- MgFeRh2 (space group P4/mmm): r²SCAN ε2^inter(3 eV) 18, ε2^inter(5 eV) 5.7
- La-Ag-Zn compound La₃Ag₂Zn₂ (space group Immm): r²SCAN plasma frequency 2.79 eV, Fermi velocity vF (rms) 3.17 ×10⁵ m/s, ρ0λ product 22.3 ×10⁻¹⁶ Ω m², lowest Drude plasma frequency 2.34 eV, ωp,max 3.33 eV, resistivity × MFP along the best axis 16.1 ×10⁻¹⁶ Ω m²